AlH2(acac) adsorbed on Al/Cu-terminated θ-CuAl2(101), acac: acetylacetonate by detailed balance with unit sticking on optB88-vdW//rev-vdW-DF2 (remark: the same calculation in rev-vdW-DF2 missed its lab check on binding energies) => log10(k_d/s⁻¹) for desorption at 200 °C 2.6, log10(k_d/s⁻¹) for desorption at 300 °C 5.6, log10(k_d/s⁻¹) for desorption at 400 °C 7.7
hydroxylated monoclinic HfO₂(1̄11) surface (2.3 terminal OH/nm², 2.3 bridging OH/nm²), C atom (in C12H30N4W; bonded to N and 3 C; C-N 1.51 Å, C-C 1.53 to 1.54 Å) of reacted W(NtBu)2(NMe2)2 (turned into C12H31N4OW (with OH from the slab, on Hf and O)), adsorbed at an areal density of 0.57/nm² by PBEsol ΔSCF on r2SCAN+rVV10 geometries (remark: its lab check passed, but had no case like this; other products may be lower) => binding energy E_b of the carbon 1s level with respect to the vacuum level of the surface without adsorbates (calibrated to one measured line) 290.64 eV
MgO in #225, primary knock-on magnesium atom, primary knock-on atom with 6 bonds to O, initial kinetic energy 74 eV, directed along [-1 -0.88 -0.23], 42° from head-on with a bonded neighbor, aimed 0.6 Å wide of the Mg atom 2.9 Å ahead, one 184-atom simulation at 0 K by r2SCAN molecular dynamics => potential energy relative to the perfect crystal at 33.76 fs 35.59 eV, potential energy relative to the perfect crystal at 52.21 fs 43.99 eV, potential energy relative to the perfect crystal at 76.34 fs 43.30 eV, potential energy relative to the perfect crystal at 114.14 fs 34.14 eV, potential energy relative to the perfect crystal at 173.23 fs 32.02 eV, potential energy relative to the perfect crystal at 258.32 fs 25.73 eV
amorphous oxide with a metal composition of In:Ga:Zn = 1:3:6, Zn atom (bonded to 4 O; 2.90 Å from the defect) at interstitial H (charge -1; as H on metal; nearest metals Zn at 1.7 Å, Ga at 1.7 Å, Zn at 2.5 Å, Zn at 2.9 Å and Zn at 3.1 Å) by DFT-r2SCAN (remark: such values missed their lab check; a learned potential made the glass; usually not the lowest form at this charge) => ⁶⁷Zn quadrupolar coupling constant C_Q 22.7 MHz, EFG asymmetry parameter η 0.73
substitutional Mg on the Nb site in amorphous Ni₆₀Nb₄₀, arithmetic mean over sites by RPBE on r2SCAN geometries (remark: not checked against measurements; a learned potential made the glass; only 2 sites gave a value) => site-substitution energy against elemental bulk Mg and Nb 0.31 eV
beta-Si₃N₄ in #176, magnesium-phosphorus pair (Mg_Si–P_Si), charge 0, spin 1/2, about C1 symmetry, nucleus: Si with 4 N at 1.73 to 1.74 Å, 3.31 Å from the atom with the most spin by r2SCAN on HSE06 geometries (remark: the isotropic part lacks core polarization) => ²⁹Si Fermi contact term 5.23 MHz, b(²⁹Si) (A∥ = a + 2b) -0.52 MHz
reaction Ru(acac)2(CO)₂* → Ru(acac)(CO)₂* + acac* on Ru(0001) precovered with 5.7 NH per nm², 1.59 nm² cell, acac: acetylacetonate by optB88-vdW//rev-vdW-DF2 (remark: the same calculation in rev-vdW-DF2 missed its lab check on clean surfaces' barriers; DFT didn't follow the whole path) => activation energy from the adsorbed reactant 0.82 eV
diffusion of the interstitial N along the coincidence interface of C54 TiSi2(001) with N-terminated wurtzite AlN(000-1), 4:9 surface cell match, 0.1° rotation, AlN strained by 2.5% and 1.9%, a < b < c setting by RPBE (remark: the same calculation in r2SCAN missed its lab check; an idealized interface) => [110] migration barrier 1.53 eV, migration barrier in the plane, perpendicular to [110] 1.53 eV, minimum migration barrier over directions, relative to the bulk value 0.71 eV, migration barrier in the easiest direction minus the bulk's, plus the segregation energy -1.28 eV